Calculated properties

crystal & space group & system & theory & remark & result \\
\hline
NbAl$_3$ & I4/mmm & Ni-on-Al substitution (NiAl), energetically preferred site among the inequivalent ones & r2SCAN & - & Bader charge of Ni -1.34 e; magnetic moment of Ni 0 μB; relaxation volume -3.3 Å³; shortest Ni-Al distance 2.59 Å; shortest Ni-Nb distance 2.92 Å \\
uncovered (111) face of nickel & - & surface Ni atom (bonded to 9 Ni, and to N of the adsorbate; 0.1 Å above the adsorbate-free surface's top heavy atom; one of 2 alike) beside the adsorbed product of the step N2H4 → NHNH2* + H* (N2H4 dissociates at a bond to H), surface coverage 1.20 nm⁻² & r2SCAN on r2SCAN+rVV10 geometries & the product may have lower forms & Bader charge of Ni (ground state) 0.17 e; Bader charge of Ni (with the core hole, counting its charge) 0.28 e; local spin moment of Ni (ground state) 0.77 μB; local spin moment of Ni (with the core hole) -0.03 μB \\
bare NiSi(010), in the setting Pnma, whose b is the shortest axis & - & surface Ni atom (bonded to 6 Si, and to Hf of the adsorbate; 1.3 Å below the adsorbate-free surface's top heavy atom; one of 2 alike) beside reacted HfI4 (split into HfI2 (on Ni and Si), I (on Ni) and I (on Si)), coverage 0.89 per nm² & r2SCAN on r2SCAN+rVV10 geometries & the thin slab distorts; the surface is metastable, as it has a lower form; other products may be lower & Bader charge of Ni (ground state) -0.40 e; Bader charge of Ni (with the core hole, counting its charge) -0.02 e; range of the initial-state Ni 2p3/2 shifts over the like atoms (highest less lowest) 0.13 eV \\
H-free amorphous silicon oxycarbide (9% C) with one extra Ni atom & - & charge state q = -1, lowest-energy site per supercell, averaged over supercells & r2SCAN & the glass is a bond-switching model & Bader charge of Ni 0.32 e; net spin moment 1 μB \\
an extra Ni atom in amorphous GeSe & - & charge +1, mean over cells' lowest sites & r2SCAN & a learned potential made the glass; charge or spin leaves the guest in some cells & Bader charge of Ni 0.10 e; net spin moment 1 μB \\